vdW-DF2 run on AgPd3La2P4 [P-4m2, no. 115] finished: E_form = -0.74 eV atom⁻¹
HSE run on CaBi2O6 [P-31m] finished: E_form = -1.34 eV atom⁻¹
HSE run on Ni3Mo [P63/mmc, no. 194] (remark: doubtful: it includes the strain energy of another functional's geometry) finished: E_form = 0.16 eV atom⁻¹
GGA-PBEsol run on Ag2Nb2SeS5 [Cm] finished: E_form = -0.72 eV atom⁻¹
SCAN+rVV10 run on Mg4Pt2Ag5Pd [Cm] (remark: doubtful: it includes the strain energy of another functional's geometry) finished: E_form = -0.39 eV atom⁻¹
r2SCAN-L run on AuAgNi8La4Sb6 [I-42m, no. 121] (remark: doubtful: it includes the strain energy of another functional's geometry) finished: E_form = -0.66 eV atom⁻¹
GGA-PBEsol run on Nb6Mn5Ru [Immm] finished: E_form = -0.16 eV atom⁻¹
PET-OMAD-S (machine-learned potential) run on SnTaHfSe6 [Cm, no. 8], two-dimensional structure, number of layers: 1 (remark: doubtful: it includes the strain energy of another functional's geometry) finished: E_form = -0.78 eV atom⁻¹
r2SCAN-L run on Fe2Rh2Pt5 [Fmmm] (remark: doubtful: it includes the strain energy of another functional's geometry) finished: E_form = -0.14 eV atom⁻¹
optB86b-vdW run on LiLuSeS [P1] (remark: doubtful: it includes the strain energy of another functional's geometry) finished: E_form = -1.85 eV atom⁻¹
r2SCAN+D3(BJ)-ATM run on Ag5PdBa6 [Cmmm, no. 65] finished: E_form = -0.27 eV atom⁻¹
GGA-PBEsol run on AuNbZr2 [P4/mmm, no. 123] finished: E_form = -0.31 eV atom⁻¹
rev-vdW-DF2 run on RuFe5Ti3Si3 [Imm2, no. 44] finished: E_form = -0.75 eV atom⁻¹
r2SCAN+D3(BJ) run on SrZnGa2 [Cmcm] finished: E_form = -0.38 eV atom⁻¹
r²SCAN run on VScYAsO8 [I-4m2, no. 119] finished: E_form = -2.89 eV atom⁻¹
r²SCAN run on Zn2Fr2Te3 [C2/m, no. 12] finished: E_form = -0.84 eV atom⁻¹